Calculated properties

We ran hybrid DFT (HSE06) on CaMn3(P2O7)2 in P21/c and found that its optical permittivity ε_opt is 2.80, its refractive index n is 1.67, its birefringence magnitude is 0.017, its below-bandgap Fresnel reflectance is 0.064 and its electronic polarizability αe is 23.4 Å³ per formula unit.
We ran DFT (r2SCAN) on triclinic Ge3PO4F3 in P1, No. 1 and found that its position of the strongest Raman peak is 62 cm^-1, its Raman peak area percent (strongest line) is 10, its absolute Raman scattering efficiency of the strongest line is 43 ×10⁻⁹ per cm per sr, its summed Raman efficiency ΣS_i (all peaks) is 450 ×10⁻⁹ per cm per sr and its average electronic permittivity εel is 2.92.
We ran r2SCAN+SOC on electrons as charge carriers in monoclinic copper aluminum ditelluride (CuAlTe2) in Pm, No. 6 (remark: The undoped crystal's own electrons and holes change the coefficient by 10 μV/K or more up to 10¹⁸ per cm³ at 900 K, and the second set's often at heavier doping and lower temperature too. Those values hang on the gap, and on giving electrons and holes the same relaxation time. r2SCAN usually makes a gap too narrow. HSE06 gives these bands a gap of 1.30 eV) and found that its S (900 K, doping 1e+18 cm⁻³) is -593 μV/K, its S (900 K, doping 1e+19 cm⁻³) is -437 μV/K, its S (900 K, doping 1e+20 cm⁻³) is -248 μV/K and its S (900 K, doping 1e+21 cm⁻³) is -109 μV/K.
When hole-type charge carriers in trigonal Li2CeN2 (lithium cerium nitride) in P-3m1, No. 164 is calculated with HSE06+SOC, the S (300 K, doping 1e+18 cm⁻³) is 550 μV/K, the S (300 K, doping 1e+19 cm⁻³) is 354 μV/K, the S (300 K, doping 1e+20 cm⁻³) is 172 μV/K and the S (300 K, doping 1e+21 cm⁻³) is 84 μV/K.